Formula, Space group, Case, Method, Density of states within about 0.4 eV of the Fermi energy [states/eV per atom]
MgYCu2, Fm-3m, "Pd substituting for Cu, 3.12% Pd", r2SCAN, 0.605
rock-salt CdTe, -, -, LDA, 0.529
WAl5, P6_322, "Si atom occupying a W lattice site (SiW), 1-in-8 replacement", PBEsol, 0.307
La5IrGa2, Pbam, "neutral La vacancy (VLa) (next to 1 Ir), 32-atom host supercell", HSE06, 0.755